DFT results

compound, case, theory, remark, result
Sr4Ti3O10 in the Ruddlesden-Popper structure with lanthanum on strontium sites and scandium on titanium sites (2 La and 2 Sc in 2 formula units), "lowest-energy configuration found, zero stress, SG P1, ideal RP axes a ≤ b, single-domain, 0 K, strain held fixed", r²SCAN+rVV10 with PBEsol's Born charges and ε∞, "this method missed its lab check; the Ruddlesden-Popper cell can't hold tilts that may lower it; the cell is polar, so this may be a frozen ferroelectric's response", differential permittivity along a averaged over fields from −1 to +1 MV/cm 78.4; induced polarization along the a axis at 1 MV/cm for the stiffer field polarity 5.75 μC cm⁻²; energy storage density (ESD) at 1 MV/cm in the stiffer of the ±a directions 2.58 J/cm³; P_ind at 1 MV/cm along the more polarizable of +a and −a 7.95 μC cm⁻²; a-axis stored energy density U at 1 MV/cm for the softer polarity 3.48 J/cm³
"(In, F) co-substituted perovskite BaTiO3 (1 In on Ti sites and 1 F on O sites per 8 formula units)", "most stable configuration found, fully relaxed, P1 symmetry, pseudocubic a ≤ b ≤ c, clamped single-domain values at 0 K", DFT-PBEsol, "the same calculation in r2SCAN+rVV10 missed its lab check; the cell is polar, so this may be a frozen ferroelectric's response", differential permittivity along a averaged over fields from −1 to +1 MV/cm 56.5; induced polarization along the a axis at 1 MV/cm for the stiffer field polarity 3.57 μC cm⁻²; energy storage density (ESD) at 1 MV/cm in the stiffer of the ±a directions 1.71 J/cm³; P_ind at 1 MV/cm along the more polarizable of +a and −a 6.26 μC cm⁻²; a-axis stored energy density U at 1 MV/cm for the softer polarity 3.74 J/cm³
"rs-MgO (16-f.u. supercell, 8 Mg replaced with Be)", "lowest-energy arrangement found, stress-free, space group I41/a, pseudocubic axes with a ≤ b ≤ c, single domain at 0 K, clamped strain", r²SCAN+rVV10 with PBEsol's Born charges and ε∞, "not checked against measurements; the rock-salt cell is probably only metastable; the rock-salt cell is far from its ideal form; r2SCAN+rVV10 misses the rise in permittivity seen in real (Be,Mg)O films", dielectric constant along c between fields of ±1 MV/cm 8.63; induced polarization along c at 1 MV/cm 0.68 μC cm⁻²; stored energy density at 1 MV/cm along the c axis 0.34 J/cm³
NaTaO3 with the perovskite structure, "single-domain P-1 film, (110) orientation, biaxial strain of 0%, a ≤ b in pseudocubic notation, fixed cell at 0 K", DFT-PBEsol, the same calculation in r2SCAN+rVV10 missed its lab check; the soft mode is very sensitive to the pseudopotentials, "large-signal εr (E ⊥ film plane, ±1 MV/cm) 140; P_ind normal to the film (E = 1 MV/cm) 12.29 μC cm⁻²; volumetric energy storage density (ESD) at 1 MV/cm applied across the film thickness 5.57 J/cm³"
rutile TiO2 with 2 Ti replaced by In and 1 oxygen vacancy in a supercell of 16 formula units, "lowest-energy arrangement identified, unstressed, P1, a ≤ b in the ideal rutile setting, single-domain constant-strain response at 0 K", r²SCAN+rVV10 with PBEsol's Born charges and ε∞, this method missed its lab check; the rutile cell can't hold a distortion that may lower it; undoped rutile TiO2 comes out much too soft, "dielectric constant along c between fields of ±1 MV/cm 142; field-induced polarisation along c at 1 MV/cm, stiffer sense 12.23 μC cm⁻²; stored energy density at 1 MV/cm along c (stiffer field polarity) 5.91 J/cm³; induced dipole moment per unit volume at 1 MV/cm along +c or −c, whichever is dielectrically softer 12.77 μC cm⁻²; c-axis energy storage density (ESD) at 1 MV/cm for the softer polarity 6.28 J/cm³"
Ruddlesden-Popper phase Ca4Ti3O10, "(001) layer, 0% equibiaxial strain, P21/c monodomain, Ruddlesden-Popper aristotype axes a ≤ b, constant-strain conditions at 0 K", DFT-PBEsol, the same calculation in r2SCAN+rVV10 missed its lab check; the Ruddlesden-Popper cell can't hold tilts that may lower it, "large-signal εr (E ⊥ film plane, ±1 MV/cm) 35.2; P_ind normal to the film (E = 1 MV/cm) 3.03 μC cm⁻²; volumetric energy storage density (ESD) at 1 MV/cm applied across the film thickness 1.51 J/cm³"
"(La, Al) co-substituted perovskite BaTiO3 (6 La on Ba sites and 6 Al on Ti sites per 8 formula units)", "one quasi-random cell, stress-free, space group Ama2, pseudocubic axes a ≤ b ≤ c, single domain at 0 K and fixed strain", DFT (LDA), not checked against measurements, differential permittivity along a averaged over fields from −1 to +1 MV/cm 37.6; ΔPa at E = 1 MV/cm 3.24 μC cm⁻²; energy storage density at 1 MV/cm along the a axis 1.62 J/cm³
16-formula-unit rock-salt MgO supercell with 1 Ti_Mg and 2 Li_Mg, "lowest-energy arrangement found, stress-free, space group I4/mmm, pseudocubic axes with a ≤ b ≤ c, single domain at 0 K, clamped strain", r²SCAN+rVV10 with PBEsol's Born charges and ε∞, "not checked against measurements; r2SCAN+rVV10 misses the rise in permittivity seen in real (Be,Mg)O films", dielectric constant along c between fields of ±1 MV/cm 12.7; induced polarization along c at 1 MV/cm 1.03 μC cm⁻²; stored energy density at 1 MV/cm along the c axis 0.52 J/cm³